Computed values

PET-OMat-S (machine-learned potential) predicts that the point defect Cr_Cu (site 1 of 2) in kesterite Cu₂ZnSnSe₄ (1 in every 8 substituted) has a substitution energy of 0.6 eV.

SOGGA gives the point defect Se_Te in yttrium nickel telluride (Y₅Ni₂Te) in Fmmm (1 in every 4 substituted) a substitution energy of -0.3 eV.

r2SCAN predicts that the point defect Zn_In (site 2 of 2) in ordered In₀.₃₇₅Ga₀.₆₂₅Sb in P4̄m2 (1 in every 6 substituted) (remark: doubtful) has a substitution energy of 0.2 eV.

r2SCAN+SOC gives the point defect In_Mg in Mg-Zr-Rh compound MgZrRh in P4/nmm (1 in every 18 substituted) (remark: doubtful: it includes the strain energy of another functional's geometry) a substitution energy of -0.2 eV.

mBEEF gives Al substituting for Hg (next to 2 Se and 2 Te) in Hg2Zn4SeTe5 in Cm (1 in 6) (remark: doubtful: it includes the strain energy of another functional's geometry) a substitution energy of -0.3 eV.

HSE06 gives the point defect Hf_Ti (site 1 of 2) in Ti in C2/m (1 in every 36 substituted) a substitution energy of 0.3 eV.

r2SCAN+SOC predicts that Al substituting for Ag in PtAg3 in Pm-3m (1 in 24) (remark: doubtful: it includes the strain energy of another functional's geometry) has a substitution energy of -1.7 eV.

optB86b-vdW gives As substituting for Cu in Cu3N in Pm-3m (1 in 24) (remark: doubtful: it includes the strain energy of another functional's geometry) a substitution energy of 2.1 eV.

mBEEF gives Sb substituting for Si in NpPd2Si2 in I4/mmm (1 in 10) (remark: not the ground state; doubtful: it includes the strain energy of another functional's geometry) a substitution energy of -0.4 eV.

SevenNet-l3i5 (machine-learned potential) predicts that the point defect S_N in Ba₂NH in P3̄m1 (1 in every 9 substituted) has a substitution energy of -2.8 eV.

r2SCAN gives the point defect Ru_Fe (site 3 of 3) in manganese iron boride (MnFe₃B₄) in Pmm2 (1 in every 12 substituted) (remark: doubtful) a substitution energy of 0.2 eV.

rMS-RPBEl predicts that Ag substituting for Cu in Ca4Cu in P-1 (1 in 6) (remark: doubtful: it includes the strain energy of another functional's geometry) has a substitution energy of -0.6 eV.

HSE06 gives the point defect As_Ru in Ru-Al compound RuAl₂ in I4/mmm (1 in every 9 substituted) (remark: doubtful: it includes the strain energy of another functional's geometry) a substitution energy of 5.1 eV.

r2SCAN+D3(BJ) gives I substituting for Se (site 2 of 3) in Ga8Te4Se3S in P1 (1 in 6) (remark: doubtful) a substitution energy of 1.3 eV.

optB86b-vdW gives Sn substituting for In (site 2 of 6) in In6NP4As in P3m1 (1 in 18) (remark: doubtful: it includes the strain energy of another functional's geometry) a substitution energy of 0.5 eV.

SevenNet-l3i5 (machine-learned potential) gives the point defect P_Te in ordered ScTe₀.₅Se₀.₅ in R3m (1 in every 7 substituted) a substitution energy of -0.6 eV.

SevenNet-l3i5 (machine-learned potential) predicts that the point defect Ge_Ga in ordered Sc₀.₇₅Ga₀.₂₅N in C2/m (1 in every 4 substituted) has a substitution energy of 0.9 eV.

PBEsol predicts that the point defect Co_Cu in Cu₃NbS₃Se in R3m (1 in every 12 substituted) has a substitution energy of 0.6 eV.

PET-OMat-S+D3(BJ) (machine-learned potential) gives the point defect Rb_Ba in ordered Ba₀.₅Ca₀.₅O in Pnma (1 in every 8 substituted) a substitution energy of 3.5 eV.

MACE-MPA-0 (machine-learned potential) predicts that the point defect I_Se in beryllium zinc selenide (Be₃ZnSe₄) in P4̄3m (1 in every 32 substituted) has a substitution energy of 1.3 eV.

r2SCAN gives O substituting for N in HfN in P63/mmc (1 in 24) a substitution energy of -1.4 eV.

r2SCAN gives the point defect O_N in yttrium nitride (Y₄N₃) in Pm3̄m (1 in every 24 substituted) (remark: doubtful) a substitution energy of -2.6 eV.

SevenNet-l3i5 (machine-learned potential) predicts that Ga substituting for Al (site 3 of 4) in NbMoCoAl9 in P312 (1 in 27) has a substitution energy of 0.3 eV.

r2SCAN gives the point defect W_Ti (site 3 of 4) in Ti₅Nb₃CN₇ in Cm (1 in every 10 substituted) a substitution energy of 3.6 eV.

r2SCAN predicts that the point defect Bi_Mn in quadruple perovskite EuCu₃Mn₄O₁₂ (1 in every 8 substituted) (remark: not the ground state; doubtful) has a substitution energy of 4.2 eV.

r2SCAN+rVV10+SOC predicts that As substituting for Te (site 4 of 4) in Pb4SnSTe4 in Cm (1 in 12) has a substitution energy of 0.9 eV.

SG4 gives Al substituting for In (site 1 of 2) in CdIn2S2Se2 in C2 (1 in 10) (remark: doubtful: it includes the strain energy of another functional's geometry) a substitution energy of -1.0 eV.

r2SCAN predicts that the point defect Zr_Hf in titanium hafnium molybdenum carbide (Ti₂Hf₂MoC₅) in R3̄m (1 in every 8 substituted) has a substitution energy of 0.2 eV.

PBEsol predicts that the point defect W_Cd in cadmium arsenide (CdAs₂) in I4₁22 (1 in every 8 substituted) has a substitution energy of 3.5 eV.

PBEsol predicts that the point defect W_Si in thortveitite-type Y₂Si₂O₇ (1 in every 6 substituted) has a substitution energy of 5.5 eV.

HSE06 gives Ta substituting for Ag in chalcopyrite AgInSe2 in I-42d (1 in 8) a substitution energy of 2.9 eV.

MS-PBEl predicts that the point defect Sb_Sn (site 2 of 2) in Ca-Pd-Sn compound CaPd₁₂Sn₃ in P4/mmm (1 in every 6 substituted) (remark: doubtful: it includes the strain energy of another functional's geometry) has a substitution energy of 0.3 eV.